Calculations on TiPd5Au2 (space group I4/mmm) with r²SCAN yield a mean Ti Bader volume of 9.5 Å3, a mean Pd Bader volume of 15.9 Å3 and a mean Au Bader volume of 17.5 Å3.
With r²SCAN+rVV10, we obtain for C28H30N4O4 (space group P-1) a mean C Bader volume of 9.6 Å3, a mean H Bader volume of 6.1 Å3, a mean O Bader volume of 16.1 Å3 and a mean N Bader volume of 14.7 Å3.
Calculations on Na3Cd2SbS6 (space group C2/m) with r²SCAN yield a mean Na Bader volume of 9.4 Å3, a mean Cd Bader volume of 16.7 Å3, a mean Sb Bader volume of 15.0 Å3 and a mean S Bader volume of 29.7 Å3.
Calculations on C12H8N6 (space group P21/c) with r²SCAN+rVV10 yield a mean C Bader volume of 9.2 Å3, a mean H Bader volume of 5.8 Å3 and a mean N Bader volume of 14.1 Å3.
With r²SCAN, we obtain for calcium tantalum oxide (Ca4Ta2O9) (space group Pbcn) a mean Ca Bader volume of 11.9 Å3, a mean Ta Bader volume of 9.5 Å3 and a mean O Bader volume of 15.2 Å3.
With r²SCAN+U, we obtain for Mo2P4O15 (space group P21/c) a mean Mo Bader volume of 9.9 Å3, a mean P Bader volume of 2.8 Å3 and a mean O Bader volume of 16.6 Å3.
Calculations on YZrRhIr (space group P4mm) with r²SCAN yield a mean Y Bader volume of 14.5 Å3, a mean Zr Bader volume of 12.7 Å3, a mean Rh Bader volume of 23.6 Å3 and a mean Ir Bader volume of 25.1 Å3.
With r²SCAN, we obtain for HoAg2In (space group Fm-3m) a mean Ho Bader volume of 16.3 Å3, a mean Ag Bader volume of 22.1 Å3 and a mean In Bader volume of 22.1 Å3.
Calculations on Ca3Al2Ge2 (space group C2/m) with r²SCAN yield a mean Ca Bader volume of 15.5 Å3, a mean Al Bader volume of 25.5 Å3 and a mean Ge Bader volume of 39.0 Å3.
With r²SCAN, we obtain for sodium zirconium sulfide (NaZrS2) (space group R-3m) a mean Na Bader volume of 8.8 Å3, a mean Zr Bader volume of 13.4 Å3 and a mean S Bader volume of 28.5 Å3.
With r²SCAN+rVV10, we obtain for copper hafnium chloride (Cu2HfCl6) (space group C2/c) a mean Cu Bader volume of 17.5 Å3, a mean Hf Bader volume of 11.8 Å3 and a mean Cl Bader volume of 29.1 Å3.
Calculations on the Mg-Au-Zn compound Mg2Au3Zn2 (space group Cmmm) with r²SCAN yield a mean Mg Bader volume of 5.6 Å3, a mean Au Bader volume of 26.4 Å3 and a mean Zn Bader volume of 14.9 Å3.